Relaxed structures from a DFT study of one Ca atom on free-standing monolayer 1H-WS2 with O in place of one S of the upper face

They can include metastable forms and reference structures, such as a clean host or a free molecule. Learned potentials proposed many of the starting structures, and made any amorphous part.

A slab (CaOS53W27), relaxed in r2SCAN+rVV10:
82
Lattice="14.2655 8.2362 0 -14.2655 8.2362 0 0 0 17" pbc="T T F"
S 0.002 0.001 6.127
S 1.598 2.751 6.242
S -11.085 8.247 6.241
S -4.768 2.754 6.292
S -1.604 2.75 6.255
S 4.763 2.751 6.285
S -6.344 5.494 6.301
S -3.178 5.483 6.302
S -0.003 5.493 6.286
S 3.171 5.492 6.294
S 6.339 5.494 6.298
S 9.506 5.488 6.285
S -7.924 8.239 6.293
S -4.755 8.233 6.305
S -1.589 8.231 6.305
S 1.582 8.232 6.302
S 4.75 8.238 6.303
S 7.918 8.246 6.296
S 11.076 8.242 6.255
S -6.338 10.981 6.298
S -3.164 10.974 6.3
S -0.002 10.969 6.295
S 3.158 10.98 6.299
S 6.332 10.983 6.301
S -1.588 13.71 6.255
S 1.578 13.71 6.252
S 4.756 13.724 6.282
W 1.557 0.9 7.75
W 12.719 9.127 7.748
W -3.172 3.641 7.849
W 0.007 3.637 7.821
W 3.162 3.646 7.839
W -11.113 6.423 7.817
W -9.526 9.152 7.838
W 9.514 9.165 7.841
W -1.573 11.902 7.846
W 1.569 11.907 7.848
W -3.157 14.648 7.824
W -0.002 14.688 7.75
W -6.347 3.663 7.861
W 6.341 3.662 7.855
W -7.937 6.41 7.853
W -4.758 6.402 7.866
W -1.588 6.394 7.858
W 1.581 6.395 7.855
W 4.753 6.405 7.86
W 7.929 6.41 7.853
W -3.17 9.147 7.866
W -0.002 9.146 7.864
W -6.343 9.151 7.861
W 3.164 9.152 7.865
W 6.334 9.154 7.862
W -4.751 11.9 7.855
W 4.742 11.901 7.855
O 0.021 0.011 8.861
S -4.755 2.745 9.418
S -1.543 2.671 9.385
S 1.557 2.679 9.376
S 4.746 2.74 9.406
S -9.539 5.508 9.4
S -6.354 5.495 9.421
S -3.167 5.468 9.419
S 0.001 5.458 9.403
S 3.163 5.471 9.412
S 6.343 5.491 9.416
S 9.527 5.502 9.403
S -11.167 8.245 9.373
S -7.947 8.24 9.412
S -4.759 8.235 9.426
S -1.586 8.225 9.423
S 1.582 8.224 9.422
S 4.751 8.235 9.424
S 7.934 8.242 9.413
S 11.154 8.236 9.389
S -6.339 10.986 9.417
S -3.161 10.99 9.416
S 0.001 10.986 9.419
S 3.153 10.997 9.417
S 6.327 10.987 9.42
S -1.552 13.79 9.398
S 1.544 13.799 9.38
Ca 13.586 7.926 10.873

A slab (CaOS53W27), relaxed in r2SCAN+rVV10:
82
Lattice="14.2655 8.2362 0 -14.2655 8.2362 0 0 0 17" pbc="T T F"
S -0.002 0.004 6.122
S -1.604 2.748 6.238
S 1.602 2.747 6.239
S -11.085 8.247 6.242
S 11.082 8.247 6.242
S -9.508 5.491 6.281
S -6.345 5.493 6.295
S -3.178 5.488 6.286
S -0.001 5.496 6.27
S 3.175 5.488 6.286
S 6.342 5.492 6.295
S 9.507 5.491 6.281
S -7.926 8.242 6.295
S -4.758 8.236 6.297
S -1.59 8.232 6.292
S 1.587 8.231 6.291
S 4.756 8.235 6.297
S 7.924 8.242 6.294
S -9.501 10.985 6.286
S -6.338 10.981 6.296
S -3.164 10.977 6.292
S -0.001 10.964 6.277
S 3.162 10.976 6.291
S 6.336 10.981 6.296
S 9.499 10.985 6.286
S -1.589 13.709 6.251
S 1.588 13.709 6.251
W 1.552 0.894 7.748
W 12.71 9.131 7.747
W -0.002 14.693 7.738
W -3.166 3.648 7.835
W -0.001 3.641 7.806
W 3.164 3.648 7.835
W -11.107 6.429 7.818
W -1.587 6.393 7.843
W 1.585 6.393 7.843
W 11.105 6.429 7.818
W -9.531 9.153 7.841
W 9.528 9.153 7.841
W -1.564 11.893 7.835
W 1.562 11.892 7.835
W 4.746 11.9 7.85
W -6.345 3.662 7.854
W 6.343 3.662 7.855
W -7.934 6.409 7.851
W -4.756 6.403 7.856
W 4.754 6.402 7.856
W 7.931 6.409 7.851
W -3.17 9.149 7.856
W -0.001 9.146 7.851
W 3.168 9.148 7.855
W -6.341 9.154 7.858
W 6.339 9.153 7.858
W -4.748 11.901 7.851
O -0.003 0.016 8.859
S -4.746 2.744 9.406
S -1.552 2.682 9.364
S 1.549 2.682 9.364
S 4.743 2.744 9.406
S -9.534 5.505 9.398
S -6.348 5.493 9.415
S -3.163 5.471 9.407
S -0.001 5.459 9.389
S 3.161 5.471 9.407
S 6.345 5.493 9.415
S 9.532 5.506 9.398
S -11.177 8.243 9.387
S -7.944 8.24 9.411
S -4.756 8.234 9.419
S -1.585 8.222 9.411
S 1.583 8.222 9.41
S 4.754 8.234 9.418
S 7.941 8.24 9.41
S 11.174 8.244 9.386
S -6.335 10.987 9.415
S -3.155 10.991 9.407
S -0.001 10.978 9.413
S 3.153 10.991 9.407
S 6.333 10.986 9.415
S -1.555 13.789 9.381
S 1.554 13.786 9.379
Ca 0.01 15.699 10.878

A slab (CaOS53W27), relaxed in r2SCAN+rVV10:
82
Lattice="14.2655 8.2362 0 -14.2655 8.2362 0 0 0 17" pbc="T T F"
S -0.001 0.008 6.128
S -1.583 13.723 6.241
S 1.581 13.723 6.242
S -4.768 2.763 6.293
S -1.601 2.767 6.255
S 1.598 2.768 6.255
S 4.766 2.763 6.292
S -9.509 5.502 6.284
S -6.345 5.507 6.302
S -3.182 5.501 6.298
S -0.001 5.505 6.284
S 3.18 5.501 6.297
S 6.343 5.507 6.302
S 9.506 5.502 6.283
S -4.76 8.249 6.303
S -1.589 8.245 6.297
S 1.586 8.246 6.297
S 4.758 8.249 6.303
S -11.084 8.26 6.254
S -7.931 8.257 6.3
S 7.928 8.257 6.3
S 11.082 8.261 6.253
S -6.338 10.995 6.301
S -3.171 10.99 6.293
S -0.001 10.982 6.285
S 3.168 10.99 6.293
S 6.336 10.995 6.301
W -1.546 0.904 7.75
W 1.543 0.904 7.75
W -3.176 3.659 7.843
W -0.002 3.657 7.823
W 3.175 3.66 7.843
W -11.12 6.422 7.819
W 11.117 6.423 7.819
W -9.527 9.172 7.848
W 9.525 9.171 7.848
W -1.578 11.921 7.838
W 1.575 11.921 7.838
W -0.001 14.685 7.75
W -6.346 3.675 7.862
W 6.344 3.675 7.861
W -7.936 6.425 7.856
W -4.761 6.419 7.863
W -1.587 6.411 7.853
W 1.585 6.411 7.853
W 4.759 6.42 7.863
W 7.934 6.425 7.856
W -6.344 9.166 7.865
W -3.171 9.164 7.86
W -0.001 9.16 7.854
W 3.168 9.164 7.86
W 6.342 9.166 7.865
W -4.748 11.915 7.853
W 4.746 11.915 7.853
O -0.002 16.458 8.862
S -1.553 2.701 9.394
S 1.551 2.702 9.393
S -4.754 2.754 9.418
S 4.752 2.755 9.418
S -9.54 5.517 9.401
S -6.352 5.508 9.421
S -3.17 5.49 9.414
S -0.001 5.481 9.402
S 3.168 5.49 9.413
S 6.349 5.509 9.421
S 9.537 5.517 9.401
S -11.181 8.247 9.383
S -1.584 8.243 9.416
S 1.582 8.243 9.416
S 11.178 8.246 9.382
S -7.948 8.255 9.418
S -4.756 8.25 9.425
S 4.754 8.251 9.424
S 7.945 8.254 9.417
S -6.332 11.001 9.421
S -3.158 11.008 9.411
S -0.002 11.002 9.405
S 3.155 11.008 9.411
S 6.329 11.001 9.421
S -1.543 13.794 9.374
S 1.541 13.794 9.374
Ca 0.01 0.765 10.872

A slab (CaOS53W27), relaxed in r2SCAN+rVV10:
82
Lattice="14.2655 8.2362 0 -14.2655 8.2362 0 0 0 17" pbc="T T F"
Ca -0.001 14.481 5.85
S -0.001 0.04 7.792
S -4.769 2.755 8.013
S -1.607 2.752 7.967
S 1.604 2.752 7.968
S 4.767 2.755 8.013
S -9.496 5.49 8.003
S -6.339 5.493 8.026
S -3.176 5.489 8.019
S -0.001 5.494 8.003
S 3.174 5.489 8.019
S 6.337 5.493 8.026
S 9.494 5.49 8.003
S -7.917 8.24 8.02
S -4.757 8.232 8.03
S -1.591 8.224 8.022
S 1.589 8.224 8.022
S 4.755 8.232 8.03
S 7.915 8.24 8.02
S -11.075 8.26 7.957
S 11.073 8.26 7.957
S -6.341 10.979 8.026
S -3.177 10.967 8.013
S -0.001 10.953 7.991
S 3.174 10.967 8.012
S 6.338 10.979 8.026
S -1.612 13.697 7.967
S 1.61 13.697 7.967
W -0.002 14.71 9.449
W -0.001 3.637 9.533
W -11.101 6.437 9.531
W 11.1 6.437 9.531
W -12.721 9.121 9.47
W 12.718 9.121 9.47
W -3.166 3.648 9.565
W 3.164 3.648 9.565
W -6.345 3.663 9.585
W 6.342 3.663 9.585
W -7.93 6.409 9.579
W -4.754 6.401 9.59
W -1.586 6.39 9.577
W 1.584 6.39 9.577
W 4.752 6.401 9.59
W 7.927 6.409 9.579
W -3.17 9.148 9.585
W -0.001 9.145 9.576
W 3.167 9.148 9.585
W -9.524 9.155 9.563
W -6.34 9.152 9.589
W 6.338 9.152 9.589
W 9.521 9.155 9.563
W -4.748 11.901 9.574
W -1.57 11.885 9.554
W 1.568 11.885 9.554
W 4.746 11.901 9.574
O -0.001 16.47 10.516
S -4.745 2.739 11.133
S -1.556 2.67 11.085
S 1.554 2.67 11.085
S 4.743 2.739 11.133
S -9.544 5.512 11.119
S -6.349 5.492 11.148
S -3.162 5.467 11.141
S -0.001 5.451 11.123
S 3.16 5.467 11.141
S 6.346 5.492 11.148
S 9.542 5.513 11.119
S -11.169 8.246 11.09
S -7.945 8.24 11.139
S -1.582 8.224 11.14
S 1.58 8.224 11.14
S 7.943 8.24 11.139
S 11.167 8.246 11.09
S -6.333 10.988 11.144
S -3.153 10.996 11.132
S -0.001 10.989 11.128
S 3.15 10.996 11.132
S 6.331 10.988 11.144
S -1.538 13.786 11.062
S 1.535 13.787 11.062
S -4.754 8.235 11.15
S 4.752 8.235 11.15

A slab (CaOS53W27), relaxed in r2SCAN+rVV10:
82
Lattice="14.2655 8.2362 0 -14.2655 8.2362 0 0 0 17" pbc="T T F"
Ca 0.003 2.025 5.849
S -0.002 16.443 7.797
S -1.629 2.75 7.969
S 1.627 2.751 7.971
S -6.347 5.494 8.026
S -3.189 5.499 8.015
S -0.001 5.503 7.987
S 3.187 5.499 8.014
S 6.345 5.495 8.025
S -11.078 8.238 7.964
S -7.924 8.238 8.02
S -4.76 8.237 8.03
S -1.591 8.235 8.022
S 1.588 8.236 8.022
S 4.758 8.238 8.03
S 7.922 8.238 8.019
S 11.076 8.238 7.963
S -9.486 10.987 8.008
S -6.334 10.979 8.026
S -3.171 10.974 8.02
S -0.002 10.964 8.013
S 3.169 10.974 8.02
S 6.332 10.98 8.026
S 9.484 10.987 8.01
S -4.761 13.718 8.005
S -1.579 13.697 7.967
S 1.577 13.698 7.967
S 4.758 13.719 8.006
W -0.004 3.642 9.519
W -12.733 9.109 9.465
W 12.729 9.111 9.464
W -3.148 14.643 9.533
W 3.144 14.642 9.533
W -0.001 14.681 9.479
W -3.184 3.654 9.565
W 3.185 3.655 9.565
W -7.937 6.409 9.579
W -4.763 6.406 9.587
W -1.587 6.394 9.569
W 1.586 6.393 9.569
W 4.76 6.406 9.587
W 7.935 6.41 9.578
W -3.171 9.15 9.588
W -0.002 9.144 9.581
W 3.169 9.15 9.588
W -9.525 9.156 9.561
W -6.346 9.151 9.59
W 6.344 9.152 9.59
W 9.524 9.154 9.561
W -7.919 11.898 9.584
W -4.747 11.899 9.58
W -1.578 11.901 9.566
W 1.575 11.902 9.566
W 4.745 11.9 9.58
W 7.917 11.898 9.584
O -0.003 16.462 10.522
S -1.555 2.676 11.073
S 1.554 2.677 11.07
S -0.001 5.445 11.11
S -6.353 5.493 11.145
S -3.168 5.473 11.135
S 3.166 5.472 11.136
S 6.351 5.494 11.145
S -11.177 8.242 11.08
S -7.953 8.24 11.138
S -1.584 8.221 11.14
S 1.581 8.221 11.14
S 7.951 8.24 11.138
S 11.175 8.242 11.08
S -9.519 10.974 11.133
S -6.333 10.987 11.146
S -3.158 10.994 11.141
S -0.002 10.986 11.133
S 3.155 10.994 11.14
S 6.331 10.987 11.147
S 9.517 10.973 11.133
S -4.722 13.743 11.123
S 4.719 13.743 11.123
S -1.54 13.781 11.091
S 1.537 13.781 11.092
S -4.759 8.234 11.151
S 4.756 8.235 11.15

A slab (CaOS53W27), relaxed in r2SCAN+rVV10:
82
Lattice="14.2655 8.2362 0 -14.2655 8.2362 0 0 0 17" pbc="T T F"
Ca -12.578 9.19 5.64
S 14.1 8.14 7.077
S 1.636 2.969 7.156
S 1.535 13.681 7.231
S -1.642 2.746 7.261
S -9.431 5.492 7.28
S -0.014 5.545 7.313
S 11.041 8.241 7.299
S 9.482 10.99 7.346
S -1.645 13.662 7.279
S -6.345 5.518 7.398
S -3.182 5.51 7.364
S 3.203 5.538 7.366
S 6.333 5.489 7.404
S 9.474 5.474 7.359
S -4.764 8.242 7.406
S 4.749 8.249 7.385
S 7.904 8.236 7.366
S -1.59 8.251 7.38
S 1.581 8.253 7.375
S -6.344 10.971 7.419
S -3.187 10.966 7.382
S 0.002 10.969 7.364
S 3.148 10.984 7.361
S 6.345 10.976 7.359
S -7.976 8.28 7.481
S -9.479 10.946 7.458
S -11.261 8.402 7.837
W -1.583 0.917 8.781
W -0.05 3.647 8.783
W 3.128 14.506 8.767
W -0.067 14.64 8.771
W -3.169 3.646 8.887
W -6.347 3.663 8.929
W 3.217 3.697 8.903
W -1.576 6.408 8.922
W 1.582 6.405 8.913
W 7.926 6.421 8.941
W 11.093 6.405 8.869
W -0.002 9.159 8.944
W 3.16 9.168 8.941
W 6.336 9.163 8.94
W 9.506 9.15 8.905
W -1.586 11.9 8.915
W 1.563 11.943 8.904
W 4.75 11.904 8.897
W 6.354 3.675 8.988
W -7.94 6.417 8.969
W -4.747 6.406 8.954
W 4.75 6.434 8.959
W -6.321 9.147 8.995
W -3.163 9.151 8.958
W -4.752 11.903 8.953
W -9.465 9.198 9.153
W -12.406 8.315 9.87
O -0.08 16.386 9.925
S 1.553 2.489 10.181
S -1.542 2.686 10.391
S 0.007 5.409 10.436
S 11.159 8.251 10.414
S 4.675 13.747 10.441
S -1.57 13.775 10.426
S -4.74 2.739 10.47
S -6.339 5.476 10.509
S -3.146 5.458 10.482
S 3.144 5.492 10.497
S 6.352 5.53 10.523
S 9.536 5.521 10.485
S -4.722 8.223 10.535
S -1.57 8.224 10.509
S 1.579 8.231 10.497
S 4.746 8.267 10.514
S 7.94 8.256 10.496
S -6.312 10.996 10.545
S -3.15 10.998 10.508
S 0.01 11.02 10.489
S 3.151 11.028 10.474
S 6.324 11.002 10.489
S 1.537 13.961 10.488
S 4.745 2.872 10.579
S -7.843 8.208 10.596
S -10.761 8.504 11.36
